Computed values

[r2SCAN+rVV10] YCr2Si2 in I4/mmm: maximum local moment m_max = 2.84 μB, magnetization = 0.00 T, absolute DOS spin polarization at E_F = 0.0 %, energy of the lowest non-ferromagnetic order relative to the ferromagnetic state = -339 meV per magnetic atom
[r²SCAN] Tl4NpO5 in #87: maximum local moment m_max = 1.01 μB, magnetization = 0.00 T, energy of the lowest non-ferromagnetic order relative to the ferromagnetic state = -4 meV per magnetic atom